Simulation summary

PdPtFe₂ (Pmmm), (110) surface plane, 6.5 Å thick film | PBEsol | vacuum work function 5.0 eV
PtCu2 (I4/mmm), (100) surface, 4.1 Å film | PBEsol (remark: doubtful: the cell's symmetry or starting geometry may have kept it from a lower structure) | vacuum work function 5.0 eV
Pt₂LaGeSi (P4/nmm), (100) surface plane, 8.7 Å thick film | PBEsol | vacuum work function 4.1 eV
TaVH (Fdd2), (010) surface, 6.8 Å film | r2SCAN+rVV10 | vacuum work function 4.5 eV
NbTaN (P3m1), (112̄0) surface plane, 7.7 Å thick film | r2SCAN | vacuum work function 3.6 eV
nickel trialuminide (R3̄m), (112̄0) surface plane, 5.7 Å thick film | PBEsol | vacuum work function 4.3 eV
MnAlGe, (100) film, about 10 Å thick, with Na for the outermost Mn | vdW-DF2 | vacuum work function 2.1 eV
1T-titanium(IV) selenide, 2D form, 1L nanosheet | r2SCAN+rVV10 | vacuum work function 5.4 eV
Ag (Fm-3m), (110) surface, 13.2 Å film | PBEsol | vacuum work function 4.2 eV [measured: work function 4.52 eV (single crystal, (110) face, photoelectric)]
NbTiO₄ (I4̄m2), (100) surface plane, 7.8 Å thick film | PBE+U | vacuum work function 3.7 eV
ScAuGe (P63mc), (11-20) surface, 6.5 Å film | PBE | vacuum work function 4.3 eV
CoScSi (Pnma), (010) surface plane, 6.0 Å thick film | PBE | vacuum work function 4.0 eV
WSiC₂ (P6₃mc), (112̄0) surface plane, 7.7 Å thick film | PBE | vacuum work function 4.7 eV
Mo2C (Pbcn), (010) surface, 6.1 Å film | PBE | vacuum work function 4.2 eV [measured: Mo2C (phase not stated): work function 4.74 eV]
TiTaC, (11-20) film, about 9 Å thick, with Al for the outermost Ta | PBE | vacuum work function 3.9 eV
SnSeTe, I substituting for Se in a sheet, 25% I | PBE (remark: doubtful) | vacuum work function 5.1 eV
Al₃CuPt (P3m1), (112̄0) surface plane, 8.4 Å thick film | PBE | vacuum work function 4.6 eV
WVS4 (C2/m), sheet, 2 layers | optB88-vdW | vacuum work function 6.0 eV
SnNiAg₂ (P4/nmm), (100) surface plane, 4.2 Å thick film | r2SCAN | vacuum work function 4.2 eV
copper monoselenide (P4/nmm), 2D form, 2 monolayers | rev-vdW-DF2 | vacuum work function 5.7 eV
FeCo (Cmmm), (010) surface plane, 6.0 Å thick film | PBEsol | vacuum work function 5.0 eV
PbTi₃ (P6₃/mmc), (0001) surface plane, 9.5 Å thick film | r2SCAN | vacuum work function 4.2 eV
manganese bismuthide (P6₃/mmc), (112̄0) surface plane, 4.3 Å thick film | LDA | vacuum work function 4.5 eV
FeB-type titanium monosilicide, (100) surface plane, 13.1 Å thick film | PBE | vacuum work function 2.9 eV